Simulation summary

Crystal  Space group  System  Theory  Remark  Isotropic ²⁹Si hyperfine coupling a [MHz]  Axial ²⁹Si hyperfine coupling b (A∥ = a + 2b) [MHz]
diamond cubic Si  Fd-3m, #227  B_i defect, charge 0, spin 1/2, about Cs symmetry, nucleus: Si with 4 Si at 2.32 to 2.38 Å, 4.58 Å from the atom with the most spin  HSE06  this charge is never the stable one; rough, as it's sensitive to the k-mesh; the isotropic part lacks core polarization  -3.43  -2.83